DFT results

Ba₂Zn₂Al [Immm]
functional: GGA-PBEsol
bulk modulus: 30 GPa

In₄AlAs₂Sb₃ [Cm]
functional: GGA-PBEsol
bulk modulus: 49 GPa

NaMoAl2F6 [Fm-3m]
functional: HISS
remark: without LO-TO splitting
top optical phonon: 554 cm-1

K2AgSbO4 [I-4], -1% biaxial strain in the (001) plane
functional: r²SCAN
volume: 18 Å³/atom

Li2InAlS4 [I-42m]
functional: HSE
density: 2.804 g/cm³
mean distance to the nearest neighbour: 2.330 Å
lattice constant a: 5.413 Å
lattice constant c: 11.48 Å
mean distance from S to its 4 nearest neighbours: 2.394 Å

Hf₂V₂C₃N [Pmmm]
functional: PBEsol+DMFT
largest lasting moment of a d shell in the paramagnet: 0.199 μB
largest instantaneous moment of a d shell: 1.777 μB
mass enhancement of the quasiparticles: 1.247

Ba4SrO5 [I4/m]
functional: AK13
remark: doubtful
mean electron mass: 0.65 m_e

LuBrI₂ [P2₁/m]
functional: r2SCAN+D3(BJ)
energy of formation: -1.9 eV/atom